We ran DFT-r2SCAN on the Fe-Co-Pd-Mn compound Fe3CoPdMn (space group P3m1, No. 156) (pressure: 5 GPa) and found that its change in cell volume is -3.082 %. When calcium fluoride (space group P6_3/mmc, No. 194) (pressure: 4 GPa) is calculated with DFT-HSE06, the change in cell volume is -6.142 %. We ran DFT-PBEsol on the Fe-Pt-Pd compound FePt3Pd12 (space group P4/mmm, No. 123) (pressure: 10 GPa) and found that its change in cell volume is -4.018 %. When Bi8Te3 (space group R-3m) (at 2 GPa) is calculated with DFT-r2SCAN, the change in cell volume is -5.611 %. When the Hf-Zn compound Hf8Zn (space group I4/mmm, No. 139) (pressure: 1 GPa) is calculated with DFT-r2SCAN, the change in cell volume is -0.924 %. When NiAs-type IrSn (space group P6_3/mmc, No. 194) (pressure: 12 GPa) is calculated with DFT-r2SCAN, the change in cell volume is -5.878 %. When YFeB (space group P4/nmm) (at 4 GPa) is calculated with DFT-PBEsol, the change in cell volume is -5.216 %. We ran r2SCAN+rVV10 on GeSn2Zn3O6 (space group P4mm) (at 3 GPa) and found that its change in cell volume is -7.021 %.